Within DFT-r2SCAN, an extra Ni atom in phosphosilicate glass with one P to eight Si (charge +1, mean over cells) (remark: not checked against measurements; the glass is a bond-switching model) is found to have a barrier for 10 Å migration out of its deepest site of 1.19 eV.

Within rev-vdW-DF2, HiPr-amd adsorbed on Al/Cu-terminated η2-CuAl(001) (axes b < c < a) (HiPr-amd: N,N'-diisopropylacetamidine) is found to have a d(C_ads–Al_surf), shortest of 2.09 Å, a d(N_ads–Al_surf), shortest of 1.88 Å, a longest C-C bond length in the adsorbate of 1.54 Å and a longest carbon-nitrogen bond length in the adsorbate of 1.61 Å.

the reaction Rh(CH2CHCHCH2)(Cp)* → Rh(Cp)* + CH2CHCHCH2* on Rh(211) precovered with 11.2 H per nm² (slab area 1.78 × 10⁻¹⁴ cm² per cell) was studied in rev-vdW-DF2 (remark: this method missed its lab check on clean surfaces' barriers; it binds differently on the clean surface), where its ΔE_TS relative to the clean surface (gas-phase reference for both) equals 1.03 eV.

GaSb (F-43m) at 6.25% Si occupancy of the Ga site (1.1×10²¹ Si atoms per cm³) (periodic doping, neutral charge state, lattice vectors held at pristine r2SCAN+rVV10 values, SOC off) was studied in LAK on r2SCAN geometries (remark: the same calculation in HSE06 missed its lab check; the sampled k-points may miss some valleys), where its optical bandgap increase of the undoped host with as many excess electrons in a homogeneous neutralizing background equals 0.605 eV, its optical mass m_opt with the donors replaced by host atoms and jellium at the same free-electron count equals 0.211 m_0 and its unscreened Drude plasma energy with the dopants replaced by jellium at the same free-electron density equals 2.68 eV.

Within PBEsol on HSE06 geometries, the Al vacancy paired with a N-for-O substitution (V_Al–N_O) in θ-aluminium oxide (charge +3, spin 1/2, on the Al site with 4 O at a mean 1.77 Å and the O site with 3 Al at a mean 1.83 Å, about Cs symmetry, nucleus: O with 1 N at 1.32 Å and 1 Al at 1.89 Å, 1.32 Å from the atom with the most spin, mean of 2 alike) is found to have an isotropic part of the ¹⁷O hyperfine tensor of -18.7 MHz, a ¹⁷O anisotropic hfi parameter (A∥ − a)/2 of -30.2 MHz, a C_Q(¹⁷O) of -13.9 MHz and an atomic spin population (Voronoi partitioning) of 0.168 electrons.

SrHfO₃ perovskite (2 Nd_Sr + 1 Sr vacancy per 8 f.u.) (lowest-energy configuration found, zero stress, space group Pm) was studied in HSE06 on r2SCAN+rVV10 geometries (remark: not checked against measurements; 4f levels left out), where its calculated band gap equals 5.88 eV.

Within ωB97M-V/SMD//B3LYP-D4 with no outer waters, the aqueous conversion of [Au(C2H6NO)(H2O)2]²⁺ (square planar, singlet, ligand bound by 1 alcohol O and 1 amine N) to [Au(C2H7NO)(OH)(H2O)2]²⁺ (square planar, singlet, ligand bound by 1 amine N, protonated at alcohol O) (balanced by liquid water; ligand, in any protonation state: ethanolamine) (remark: not checked against measurements) is found to have a standard Gibbs free energy change at 25 °C of 11.3 kJ/mol.

Within r2SCAN on r2SCAN+rVV10 geometries, a freestanding Hf₀.₅Zr₀.₅O₂ membrane with (1̄11) faces and 6 cation layers, derived from the monoclinic P21/c polymorph (Hf/Zr alternate-plane ordering, clean, 2 Sm-for-Hf substitution and 1 V_O per 44 Å² surface unit cell, dopants in the surface cation plane) (remark: the same calculation in r2SCAN+rVV10 missed its lab check) is found to have an E_seg relative to the middle of the film (negative means favorable) of -1.247 eV per Sm.

H_Ni in NiAl(100) (Al-terminated, site depth 1.4 Å) (H off-centre in the vacancy, vacancy formation energy included) was studied in RPBE on rescaled rev-vdW-DF2 geometries (remark: the same calculation in rev-vdW-DF2 missed its lab check on pure metals; metastable, as the impurity lies lower away from the site; reference state: run without spin, though it may be magnetic), where its E_segr from a like site at 4.3 Å depth to this site (negative if exothermic) equals -0.26 eV.

Within r2SCAN with a full core hole, an O atom (neighbours Ga at 1.82 Å (which has 4 O), Zn at 1.90 Å (4 O), In at 2.21 Å (6 O), In at 2.63 Å (6 O)) in a-In–Ga–Zn–O with cation ratio In:Ga:Zn = 2:1:3 (defect-free, melt-quenched sample 3, broadened by 1 eV, energy scale aligned to the experimental peak of ZnO) (remark: such values missed their lab check; a learned potential made the glass) is found to have an onset energy of the oxygen K-edge NEXAFS spectrum at the 0.25 Mb level of 532.19 eV, a centroid energy of the O K-edge absorption spectrum between 528 and 548 eV of 538.59 eV, an O K-edge XANES peak energy (peak 1 of 3) of 533.9 eV, an energy of the 2nd of 3 peaks in the O K-edge XANES of 538.2 eV and a hν at O K-edge XAS peak 3 of 3 of 546.0 eV.

An interstitial As atom (Asᵢ) in Al1 Ga3 P4 in P4̄3m (ordered phase of the alloy) was studied in DD-RSH-CAM (remark: a lower state may be missing; the guest may have taken a host atom's site; this method missed its lab check), where its (+1/-1) defect level above the top of the valence band equals 1.43 eV and its (+1/-1) defect level below the bottom of the conduction band equals 0.95 eV.

The ligand transfer F* + SiCl4 → Cl* + SiFCl3, which hands Cl to a top Al atom (originally bonded to 5 F) on α-AlF₃ (112̄0) (periodic surface cell, 1.39 nm² in area) was studied in rev-vdW-DF2//r2SCAN+rVV10 (remark: not checked against measurements), where its relative energy of the most stable bound configuration found, referenced to the separated reactants equals -0.95 eV and its ΔE_rxn from the most strongly bound state found to the separated products equals 0.75 eV.

The reaction Te(C2H5)2(g) → TeC2H5* + C2H5* (dissociative adsorption; TeC2H5 goes to the Ga atom and C2H5 to the As atom) at two bonded surface atoms (bare Ga and bare As) on clean GaAs(110) (1.35 nm² cell) was studied in RPBE//r2SCAN+rVV10 (remark: r2SCAN+rVV10 missed its lab check on barriers), where its activation barrier from the adsorbed state equals 1.70 eV, its transition-state energy relative to the separated reactants equals 1.41 eV and its activation energy for the back reaction equals 1.65 eV.

Within DFT-r2SCAN, an In atom (bonded to 6 O; 3.34 Å from the defect) at an O vacancy with one H 3.4 Å away (charge -1; as H on metal; the missing O was bonded to 3 In and 1 Zn; the metals nearest to the vacant site are In at 1.7 Å, Zn at 2.0 Å, Zn at 2.2 Å, Zn at 2.7 Å and Zn at 3.0 Å) in a-InZnO (In:Zn = 1:3) (remark: such values missed their lab check, which had only other elements; a learned potential made the glass; it may ionize in a larger cell; metals trap two of the electrons, and in HSE06 such forms are almost never as stable as charge +1) is found to have a ¹¹⁵In NMR quadrupolar coupling parameter C_Q of 143 MHz and a quadrupolar asymmetry parameter η_Q of 0.85.

Within HSE06 on r2SCAN geometries, a Ga atom (with a share of the trapped electrons; neighbours O at 1.83, 2.02 and 2.05 Å; nearest metal Zn at 2.37 Å; 1.56 Å from the defect) at an O vacancy holding one H (charge -1; as H on metal; the missing O was bonded to 2 Ga and 1 Zn; nearest metals Ga at 1.6 Å, Zn at 1.7 Å, Ga at 1.9 Å, Ga at 2.9 Å and Zn at 3.4 Å) in amorphous In-Ga-Zn oxide (In:Ga:Zn = 1:3:2) (remark: such values missed their lab check; a learned potential made the glass; it may ionize in a larger cell; metals trap two of the electrons, and in HSE06 such forms are almost never as stable as charge +1) is found to have a C_Q (e²qQ/h) of ⁷¹Ga of -44.9 MHz and a quadrupolar asymmetry parameter η_Q of 0.17.

Within HISS, an O vacancy decorated with 2 F atoms in the interfacial region of Si₄O₅N₂ on Si(001) (in the amorphous Si₄O₅N₂, 4.7 Å away from interface 1) (remark: one site in one model; the defect moves or rebonds away from this site; its rebonding leaves an atom further out short of a bond; its depth differs with its charge; not checked against measurements) is found to have an energy gained on binding 2 isolated fluorine atoms, Fermi level at the VBM of Si of 12.29 eV and a binding energy relative to 2 atomic F (positive if bound), Fermi level at the center of the Si bandgap of 13.00 eV.

Within RPBE on rescaled r2SCAN geometries, one chlorine atom introduced into the amorphous W₆₄B₂₀N₁₆ structure (averaged over cells, excluding ZPE) (remark: not checked against measurements; a most stable site has a host atom moved to another place, and a lower one may have been missed; a learned potential made the glass) is found to have a solution energy per atom at the most stable site relative to Cl₂ gas of 1.23 eV.

Within HSE06 ΔSCF on r2SCAN+rVV10 geometries, an F atom (bonded to C; one of 3 alike) of intact adsorbed CF3COOH on hydroxylated (1̄11) face of monoclinic-phase ZrO₂ bearing 4.5 bridging OH groups per square nanometer (surface coverage 0.75 nm⁻²) (remark: not checked against measurements; at best metastable, as a reacted form is lower; a bond of the surface opens) is found to have a F 1s BE shift (reference: F attached to C in CF₃COOH vapor) of -1.94 eV.

An In atom (bonded to 5 O; to 6 O without the defect; 2.35 Å from the defect) at an O vacancy (charge +2; the missing O was bonded to 4 In; nearest metals In at 2.3 Å, In at 2.4 Å, In at 2.5 Å, In at 2.6 Å and Ga at 3.5 Å) in amorphous In-Ga-Zn oxide (In:Ga:Zn = 3:1:2) was studied in LAK on r2SCAN geometries (remark: such values missed their lab check, which had only other elements; a learned potential made the glass), where its ¹¹⁵In NMR quadrupolar coupling parameter C_Q equals -134 MHz.

oxygen-vacancy–fluorine complex near the interface of an amorphous ZrO₂ film on amorphous Al₂O₃ (in the amorphous Al₂O₃, 0.1 Å away from interface 1) was studied in DFT-HSE06 (remark: one site in one model), where its net magnetic moment (spin only) in charge state -1 equals 0.00 Bohr magnetons, its minimum bond length at the F atom (F–Al bond), charge state -1 equals 1.797 Å and its intrinsic atomic orbital charge, F atom, q = -1 equals -0.52 e.

Within HSE06 ΔSCF on r2SCAN+rVV10 geometries, a C atom (bonded to 3 H and N; one of 8 alike) of intact adsorbed Zr(NMe2)4 on Si(100)-(2×1) with every dimer capped by one OH and one H, the OH groups aligned on one side of the row (surface coverage 0.85 nm⁻²) (remark: not checked against measurements; the surface is metastable, as it has a lower form; at best metastable, as a reacted form is lower) is found to have a core-electron binding-energy shift, C 1s, relative to C bonded to 3 H and N in Zr(NMe2)4 gas, averaged over 8 such sites of -1.31 eV.

Within r2SCAN ΔSCF on r2SCAN+rVV10 geometries, an O atom (bonded to C and Hf, and to Ru of the surface) of intact adsorbed Hf(MeCp)2Me(OMe) on clean Ru(0001) (surface coverage 0.63 nm⁻²) (remark: its lab check passed, but had no case like this; partly dissociated, with a bond stretched by over 18%; at best metastable, as a reacted form is lower) is found to have an O 1s BE (vs. E_F, one-point calibration to experiment) of 531.74 eV.

Within rev-vdW-DF2//r2SCAN+rVV10, the reaction O-H* + Ti(NEtMe)4 → O-Ti(NEtMe)3* + HNEtMe (first ligand exchange) on OH-terminated α-cristobalite SiO₂(101) with 4.9 OH nm⁻² as single silanols (simulation box cross-sectional area: 1.63 nm2) (remark: r2SCAN+rVV10 missed its lab check on barriers; a higher saddle may lie on the way; the saddle covers only a later part of the step) is found to have an energy barrier from the path's initial state of 0.27 eV, a transition-state energy relative to the separated reactants of -1.12 eV and an overall barrier E_b (biggest climb from any state to a downstream state, up to and including desorption) of 0.35 eV.

Mo(C₆H₆)₂ on clean RuO₂(110) (0.85 intact molecules per nm²) was studied in rev-vdW-DF2 (remark: partly dissociated, with a bond stretched by over 18%; at best metastable, as a reacted form is lower in r2SCAN+rVV10), where its length of the shortest adsorbate-to-surface Mo-Ru bond equals 2.46 Å.

the reaction Si₂H₆* + Cl* → SiH₃SiH₂* + HCl* on Si-terminated tetragonal MoSi₂(112) precovered with 8.1 Cl per nm² (slab area 1.24 × 10⁻¹⁴ cm² per cell) was studied in RPBE//rev-vdW-DF2 (remark: the surface itself rearranges; the layer has a lower arrangement that the search missed; the barrier may be too high, as the path starts above the reactants' lowest state; the layer rearranges into a higher form than its reference, and a lower one may exist; may include a further rebuilding of the surface), where its E_a relative to separately adsorbed reactants equals 2.37 eV.

Pb on Mg's site in MgZnSe2 in P-4m2 (an ordered alloy, in the growth that favours it most, with chemical potentials relative to the elements of 0 eV for Pb and -1.61 eV for Mg) was studied in r2SCAN+rVV10 with HSE06 band edges (remark: not checked against measurements), where its formation energy at the VBM for charge state +2 equals -0.60 eV, its formation energy at the VBM for charge state +1 equals 0.00 eV, its formation energy at the VBM for charge state 0 equals 1.21 eV and its defect formation energy with E_F halfway between the VBM and CBM equals 1.21 eV.

Within HSE06 on r2SCAN geometries, Mo replacing Si at an edge-type threading dislocation with an a-type Burgers vector in silicon carbide in P6₃mc (polytype 4H, 1/3⟨11-20⟩(11̄00) slip system, ξ = [0001], minimum-energy core among those found, linear defect density of 1 per 10.1 Å) (remark: the same calculation in r2SCAN missed its lab check in Si; may not be converged with the cell's size; a better reconstructed core would probably bind less) is found to have a defect–dislocation binding energy at E_F = E_V + 0.97 eV, positive for attraction of 3.50 eV and a defect–dislocation binding energy at E_F = E_V + 1.89 eV, positive for attraction of 4.01 eV.

Within binary-encounter-Bethe (BEB) theory on Hartree-Fock orbitals with an ωB97M-V threshold, gaseous YCp2(SH) (name: bis(cyclopentadienyl)(sulfanyl)yttrium) (remark: not checked against measurements) is found to have a total cross section for ionization by electron impact at 10 eV of 0.964 Å², a total cross section for ionization by electron impact at 12 eV of 3.26 Å², a total cross section for ionization by electron impact at 15 eV of 6.46 Å², a total cross section for ionization by electron impact at 20 eV of 12.6 Å², a total cross section for ionization by electron impact at 30 eV of 21.3 Å² and a total cross section for ionization by electron impact at 50 eV of 28.3 Å².

An In atom (bonded to 5 O and 1 H; to 5 O without the defect; 2.04 Å from the defect) at an O vacancy holding one H (charge +1; as H on metal; the missing O was bonded to 3 In and 1 Ga; nearest metals Ga at 1.9 Å, In at 2.1 Å, In at 2.3 Å, In at 2.7 Å and In at 3.6 Å) in amorphous In-Ga oxide (In:Ga = 1:2) was studied in DFT-r2SCAN (remark: such values missed their lab check, which had only other elements; a learned potential made the glass), where its ¹¹⁵In NMR quadrupolar coupling parameter C_Q equals 184 MHz and its quadrupolar asymmetry parameter η_Q equals 0.41.

Within PBEsol on r2SCAN geometries, Bi migration by the vacancy mechanism in Hf in P63/mmc (on Hf's site, paired with a vacancy of Hf) (remark: not checked against measurements) is found to have a barrier to migration parallel to the (001) plane of 0.86 eV, an upper bound on the barrier to 3D long-range migration, E_m of 1.03 eV, an energy of the highest solute–vacancy exchange transition state above the lowest-energy solute–vacancy pair of 0.86 eV and a solute–vacancy binding energy (positive = attractive) of 0.32 eV.

A free-standing 0.48 nm thick (110) film of ZrSi2 in Cmcm (8 atomic layers, both faces Si-terminated and cut 0.37 Å above the next Si layer, 300 K, current along [1-10]) was studied in RPBE on rescaled r2SCAN geometries (remark: not checked against measurements; partly reconstructed from the ideal cut), where its ballistic-limit G/W equals 1.73 G₀/nm, its Sharvin conductance per unit area equals 0.278 ×10¹⁵ S/m², its ballistic conductance per area normalized to the bulk value equals 1.20 and its ratio of electrical conductivity to that of the bulk for a common constant relaxation time equals 1.19.

Within BEEF-vdW on rev-vdW-DF2 geometries, an ordered monolayer of the carboxylic acid C12H24O2 (R-COOH → RCOO* + ½ H2, R = undecyl) on clean W(110) (packing density 4.04 molecules/nm², 2 per supercell) (remark: this kind of calculation missed its lab check; such changes were mostly too negative; a carboxylate has bent over, and binds through its carbon too) is found to have a work function shift relative to the uncoated surface of -1.44 eV.